With r2SCAN meta-GGA, we obtain for RbKYNbO₅ (P4/nmm) a net moment of 0.0 μB per atom.